Computed values

Q: What does r²SCAN+rVV10 + harmonic transition-state theory on rescaled rev-vdW-DF2 geometries and vibrations give for outward diffusion of H at the Si-terminated PtSi(011) surface (axes b < a < c, 1.3 H atoms/nm², from its most stable site 2.37 to 4.73 Å deep to that up to 2.37 Å deep, no tunneling) (remark: not checked against measurements; a lower route may have been missed)?
A: The log10 of the rate constant in s⁻¹ (200 °C) is 9.4, the log10 of the rate constant in s⁻¹ (300 °C) is 10.0 and the log10 of the rate constant in s⁻¹ (400 °C) is 10.4.

Task: estimate the DFT (r2SCAN) result for interstitial H near the interface of nitrided SiO2 on 4H-SiC(11-20) (5.5 Å deep in the amorphous SiO2 measured from interface #1, number of bonds: 1 to O for charge +1 e, 1 to Si for charge -1 e) (remark: one site in one model; its depth differs with its charge; the same calculation in HSE06 missed its lab check).
Answer: transition level above valence band of 4H-SiC (+1/-1) 1.44 eV

Q: What does harmonic transition-state theory on RPBE//rev-vdW-DF2 give for the reaction TaHCp2* → TaCp2* + H* on Si-terminated TaSi2(10-12) (remark: the barrier may be too low, as DFT didn't follow the whole path; the barrier may be far too high, as the path may not begin at the reactant's lowest pose)?
A: The log10 of the forward rate constant in s⁻¹ (200 °C) is -0.8, the log10 of the forward rate constant in s⁻¹ (300 °C) is 1.6, the log10 of the forward rate constant in s⁻¹ (400 °C) is 3.2 and the log10 of the backward rate constant in s⁻¹ (300 °C, per site at unit coverages) is 3.5.

Q: What does harmonic transition-state theory on r²SCAN+rVV10//rev-vdW-DF2 give for the elementary step SiCl(CH3)2* + * → SiClCH3* + CH3* on Co(0001) (remark: the same calculation in rev-vdW-DF2 missed its lab check on barriers)?
A: The log10 of the forward rate constant in s⁻¹ (200 °C) is 6.9, the log10 of the forward rate constant in s⁻¹ (300 °C) is 7.8, the log10 of the forward rate constant in s⁻¹ (400 °C) is 8.5 and the log10 of the backward rate constant in s⁻¹ (300 °C, per site at unit coverages) is 7.2.

Task: estimate the PBE0-D3(BJ) on r²SCAN+rVV10 geometries result for the reaction Si-O + H2O → Si-OH + H-O of one molecule with one Si-O bond in amorphous SiO2 (at one 1.65 Å bond picked for a low product, with the attacked Si bonded to 4 O, and the leaving O to 2 Si at an angle of 157° to the bond) (remark: barely checked against measurements; a learned potential made the glass; probably about 0.2 eV too low, to judge by coupled cluster on molecules).
Answer: transition-state energy (relative to the free gas and the empty glass) 0.49 eV and activation barrier (from the molecule's lowest state beside the bond) 0.49 eV

Task: estimate the optB88-vdW//r²SCAN+rVV10 result for the reaction MoCp2H2 → C10H11Mo* + H* (by C-H scission; MoCp2H2 = bis(cyclopentadienyl)dihydridomolybdenum) on bare Mo(110) (1.12 nm² cell) (remark: r2SCAN+rVV10 missed its lab check on barriers).
Answer: transition-state energy (relative to the separated reactants) -2.55 eV

Q: What does DFT-PBEsol give for a substitutional Ni impurity in hexagonal close-packed Ru (remark: this method missed its lab check)?
A: The relaxation volume is -2.4 Å³, the slope of the formation energy with tensile biaxial strain in the (001) plane is 75 meV/% and the slope of the formation energy with tensile strain under uniaxial stress along [100] is 28 meV/%.

Q: What does transition-state theory on r²SCAN+rVV10 give for the reaction CHO2* + H2O → HCOOH + OH* at a full inhibitor layer of HCOOH (bound by HCOOH + NH2* → CHO2* + NH3; 4.3 per nm²) on a-Si3N4 with 4.3 NH2/nm² and 4.3 NH/nm² (surface cell area 1.16 nm², p = 10 Pa) (remark: this method missed its lab check on layers' densities and losses; its edge-sharing tetrahedra may be unusually reactive; one patch of a glass that a learned potential made; the loss may only thin the layer; the slab has a lower form)?
A: The log10 of the net rate per site in s⁻¹, ignoring competing reactions (150 °C) is -2.8, the log10 of the net rate per site in s⁻¹, ignoring competing reactions (250 °C) is -2.3, the log10 of the net rate per site in s⁻¹, ignoring competing reactions (350 °C) is -1.9 and the log10 of the net rate per site in s⁻¹, ignoring competing reactions (450 °C) is -1.7.

Task: estimate the hybrid DFT (HSE06) result for a Ga dangling bond (backed by three As) with added H near the interface of Al2O3 on In0.5Ga0.5As(110) (0.8 Å into the In0.5Ga0.5As from interface 2, the lower (110) face of In0.5Ga0.5As against Al2O3) (remark: one site in one model; shallow levels aren't counted; a lower structure may be missing).
Answer: stable charge across the gap of In0.5Ga0.5As 0.00 e

Q: What does r²SCAN+rVV10 give for cerium-doped HfO2 in the polar Pca2_1 phase, Ce on 6.25% of cation sites ((001) layer under equibiaxial strain of -1%, one Hf30Ce2O64 special quasi-random cell, domain-wall-free polarization reversal through the tetragonal phase)?
A: The volume per cation site (at the transition state) is 33.18 Å³ and the calculated band gap (at the transition state) is 2.67 eV.

Q: What does vdW-DF2 give for AlMe2(OiPr) adsorbed on Ir(111), with a quarter layer of O in fcc hollows (2×2) (associative (non-dissociative) adsorption at 0.98 nm⁻²) (remark: not checked against measurements; counts from the monomer, though the vapour can be largely dimers; at best metastable, as a reacted form is lower in r2SCAN+rVV10)?
A: The adsorption energy (negative if bound) is -1.65 eV.

Q: What does ωB97X-D3(BJ) give for the metathesis reaction Ga(C2H5)3 + BH3 → GaH(C2H5)2 + BH2CH2CH3 in the gas phase?
A: The Ga-H distance (new bond in the first product) is 1.58 Å, the Ga-H Mayer bond order (new bond in the first product) is 0.95, the Hirshfeld charge on the Ga in the first product is 0.46 e, the B-C distance (new bond in the second product) is 1.56 Å, the B-C Mayer bond order (new bond in the second product) is 1.10 and the Hirshfeld charge on the B in the second product is 0.17 e.

Task: estimate the PBE0-D3(BJ) result for gaseous TaI3.
Answer: shortest Ta-I distance (centre to ligand) 2.602 Å, longest Ta-I distance (centre to ligand) 2.622 Å, intrinsic atomic orbital charge on the central Ta 0.68 e and Bader charge on the central Ta 1.42 e

Task: estimate the r²SCAN-D4//ωB97X-D3(BJ) result for the gas-phase ligand exchange Ir(MeCp)(cod) + AlH3 → IrH(cod) + AlH2(MeCp) (cod: 1,5-cyclooctadiene) (remark: not checked against measurements; one step's saddle wasn't found in DFT).
Answer: transition-state enthalpy at 298 K (relative to the separated reactants, singlet path, step 1 of 2) 10.2 kJ/mol

Q: What does PBE0-D3(BJ)//ωB97X-D3(BJ) give for gaseous RuHF2 (name: difluorohydridoruthenium) (remark: not checked against measurements)?
A: The vertical ionization energy is 10.67 eV, the adiabatic ionization energy is 10.54 eV, the vertical electron affinity is 1.75 eV, the adiabatic electron affinity is 1.85 eV and the anion vertical detachment energy is 2.00 eV.

Task: estimate the optB88-vdW//r²SCAN+rVV10 result for the reaction O-H* + MoO2Cl2 → O-MoO2Cl* + HCl on OH-terminated wz-CoO(0001), 5.7 bridge-bonded OH per nm², a model for cobalt's native oxide (1.40 nm² surface unit cell) (remark: r2SCAN+rVV10 missed its lab check on barriers; a lower path may exist; a structure isn't fully relaxed; includes a rearrangement of the surface; other bonds change too; this method nearly closes the oxide's gap).
Answer: activation barrier (from the adsorbed state) 1.41 eV